{"compound": "MnNi2O4", "space_group": "Fd-3m", "method": "LDA", "remark": "doubtful: it includes the strain energy of another functional's geometry", "E_form [eV/atom]": -1.28}